Simulation summary

AlB2-type niobium diboride, (10-10) biaxial strain, ε = -0.8% by r2SCAN -> lowest Γ-point phonon frequency excluding acoustic modes (imaginary reported as negative) 426.2 cm⁻¹